Computed values

SCAN+rVV10 predicts that Br6TiY (Fm-3m) has a magnetic moment of 0.12 μB/atom.
DFT-PBEsol predicts that AlGaO2Sr6 (P4/mmm) (P4/mmm chemical order, 33% hetero-pairs) has a density of states within about 0.4 eV of the Fermi level of 0.705 states/eV per atom and an energy relative to the Fm-3m order of -0.350 meV/atom.
DFT-HSE06 predicts that LiMgSi2Sr (P42/mmc) has a calculated band gap of 0.00 eV.
DFT-PBEsol gives NOTa (C2/m) (under +2.25% shear between [100] and [010]) an energy relative to the unstrained cell of 1.227 meV/atom and a shear stress of 1.299 GPa.